r2SCAN+rVV10 gives trigonal NaInGa2Cl8 in P-3 a hole mass (in the ab plane) of 4.3 m_e and a hole mass (along c) of 9.8 m_e. r2SCAN+rVV10 predicts that monoclinic Y2Ag2TeSe3 in Cm has a hole mass (at 17° from the normal to the bc plane) of 0.43 m_e, a hole mass (along b) of 0.50 m_e and a hole mass (at 17° from c) of 0.56 m_e. r2SCAN+rVV10 predicts that monoclinic Na2Pb3NpS6 in C2/m has a hole mass (at 6° from the normal to the ab plane) of 0.84 m_e, a hole mass (at 6° from a) of 1.6 m_e and a hole mass (along b) of 2.7 m_e. r2SCAN+rVV10 gives KLu5S8 in C2/m a hole mass (along b) of 0.65 m_e, a hole mass (at 11° from [101]) of 1.0 m_e and a hole mass (at 24° from c) of 1.9 m_e. r2SCAN predicts that rhombohedral Sr2Zr7O16 in R-3 has a hole mass (in the ab plane) of 2.6 m_e and a hole mass (along c) of 37 m_e. r2SCAN predicts that rhombohedral Na5HF4 in R-3m has a hole mass (in the ab plane) of 1.3 m_e. r2SCAN+rVV10 predicts that rhombohedral Rb3Ag3P2 in R-3m has a hole mass (in the ab plane) of 0.96 m_e and a hole mass (along c) of 1.6 m_e. r2SCAN+rVV10 gives rhombohedral Mg3SnCl8 in R-3m a hole mass (in the ab plane) of 1.2 m_e and a hole mass (along c) of 7.5 m_e. r2SCAN+rVV10 predicts that tetragonal Fr2PBr5 in I4mm has a hole mass (in the ab plane) of 1.4 m_e. r2SCAN predicts that monoclinic K2NaAsO4 in P21/m has a hole mass (along b) of 2.5 m_e, a hole mass (at 5° from [101]) of 9.5 m_e and a hole mass (at 19° from [10−1]) of 23 m_e. r2SCAN predicts that NaLiB4O7 in Fdd2 has a hole mass (along b) of 5.6 m_e, a hole mass (along a) of 6.9 m_e and a hole mass (along c) of 22 m_e. r2SCAN+U gives monoclinic Mg2CrO4 in C2/c a hole mass (at 11° from the normal to the bc plane) of 1.7 m_e, a hole mass (along b) of 11 m_e and a hole mass (at 11° from c) of 15 m_e. r2SCAN+rVV10 predicts that trigonal RbSrLaBr6 in P-31c has a hole mass (in the ab plane) of 15 m_e and a hole mass (along c) of 2.1 m_e. r2SCAN+rVV10 gives ZrSeSBr2 in P-1 a hole mass (at 22° from [01−1]) of 0.87 m_e, a hole mass (at 10° from [110]) of 1.9 m_e and a hole mass (at 19° from [1−1−1]) of 6.5 m_e. r2SCAN+rVV10 predicts that triclinic C6H13N3O11P2Zn2 in P-1 has a hole mass (at 12° from the normal to the ab plane) of 9.8 m_e, a hole mass (at 13° from [1−10]) of 17 m_e and a hole mass (at 16° from [110]) of 42 m_e. r2SCAN gives orthorhombic YCrS3 in Pnma a hole mass (along b) of 1.8 m_e, a hole mass (along a) of 4.5 m_e and a hole mass (along c) of 5.1 m_e. r2SCAN+rVV10 predicts that monoclinic Cd3Te2Se in Cc has a hole mass (at 2° from the normal to the ab plane) of 0.42 m_e, a hole mass (at 2° from a) of 0.84 m_e and a hole mass (along b) of 0.93 m_e. r2SCAN+rVV10 gives trigonal KLiCeBr6 in P-31c a hole mass (in the ab plane) of 12 m_e and a hole mass (along c) of 8.0 m_e. r2SCAN predicts that monoclinic Mg2MnN2 in C2/m has a hole mass (along b) of 0.58 m_e, a hole mass (at 25° from [101]) of 1.8 m_e and a hole mass (at 2° from [10−1]) of 3.0 m_e. r2SCAN+U+rVV10 gives monoclinic KSr2TiCl8 in P2/m a hole mass (at 9° from a) of 3.7 m_e and a hole mass (at 9° from the normal to the ab plane) of 5.3 m_e. r2SCAN predicts that hexagonal RaSr2Y6O12 in P-6 has a hole mass (in the ab plane) of 12 m_e and a hole mass (along c) of 4.7 m_e. r2SCAN gives monoclinic BaRhNbO6 in C2 a hole mass (at 7° from c) of 11 m_e, a hole mass (at 7° from the normal to the bc plane) of 20 m_e and a hole mass (along b) of 28 m_e. r2SCAN predicts that triclinic BaBi7Ti6O24 in P1 has a hole mass (at 18° from b) of 2.1 m_e and a hole mass (at 18° from a) of 5.2 m_e. r2SCAN predicts that monoclinic Ca7V3N9 in P21/m has a hole mass (at 3° from the normal to the bc plane) of 1.2 m_e, a hole mass (at 3° from c) of 12 m_e and a hole mass (along b) of 12 m_e.